{"compound": "Mg₉ZnGa₂", "space_group": "#123", "method": "r²SCAN", "Mg–Ga nearest-neighbor distance [Å]": 3.04, "first-neighbor distance r(Mg–Mg) [Å]": 3.04, "Mg–Zn nearest-neighbor distance [Å]": 3.04}
{"compound": "Zn₅In", "space_group": "#12", "method": "r²SCAN", "volume [Å³ per atom]": 17.1}
{"compound": "LaEuI₄", "space_group": "#15", "method": "r²SCAN+rVV10", "E_above_hull [meV per atom]": 0.0, "cohesive energy [eV/atom]": 3.83, "crystal density [g cm⁻³]": 5.79}
{"compound": "C₁₂H₁₀Br₂CdN₄S₂", "space_group": "#15", "method": "r²SCAN+rVV10", "electron effective mass in a direction tilted 6 degrees from the c axis [m_e]": 12, "me* at 6° from the (100) plane normal [m_e]": 47}